crystal, space group, case, theory, result, measured
Ru3Ga2B2, Cmmm, -, LDA, DOS near EF (about ±0.2 eV) 0.465 states/eV per atom, -
anatase TiO2, I41/amd, -0.5% uniaxial strain along [100], MS0, strong-absorption onset (α = 10 μm⁻¹) 3.505 eV; 589 nm reflectivity 19.47 %; n at 589 nm 2.579; imaginary part of the refractive index at 589 nm 0.000; n at 193 nm 1.935; imaginary part of the refractive index at 193 nm 1.065, "unstrained TiO2 (anatase, I41/amd): refractive index 2.55 (powder)"
RhPd8, "I4/mmm, tetragonal", +1.5% isotropic strain within the (001) plane, r²SCAN, DOS near EF (about ±0.2 eV) 2.096 states/eV per atom; strain energy 2.652 meV per atom; average of the two in-plane principal stresses (tension taken as positive) 1.936 GPa, -
CuCNS, "P6_3mc, hexagonal", uniaxially strained by -3% along [11-20], r²SCAN, effective mass of electrons 0.75 m_e, -